Computed values

ωB97M-V//r²SCAN+rVV10 predicts that the ligand transfer F* + WCl6 → Cl* + WFCl5, which hands Cl to a top Hf atom (originally bonded to 6 F) on HfF4 (100) surface (surface area of 1.52 nm² per cell) (remark: not checked against measurements) has an energy of the most strongly bound state found (relative to the separated reactants) of -1.10 eV and a reaction energy (from the most strongly bound state found to the separated products) of 1.04 eV.